DFT-PBE predicts that SiGe2S6 in C2 (remark: doubtful: it includes the strain energy of another functional's geometry) has an energy of mixing from SiS2 and GeS2 in the P3221 structure of -2.620 meV/atom.